Compound & Space group & Case & Functional & Result \\
\hline
CuCl$_3$ & C2/m & ε = -3.6% along [001], all other strain components zero & r2SCAN+D3(BJ) & average distance from each atom to its closest neighbor 2.321 Å; smallest first-neighbour distance of copper 2.318 Å; longest Cu–neighbour distance in the first coordination sphere 2.330 Å \\
BaTiN2 & P4/nmm & cell parameters taken from BaHfN2 & DFT (r2SCAN) & average distance from each atom to its closest neighbor 2.179 Å; ⟨d⟩ from the Ti site to its 5 NNs 2.094 Å \\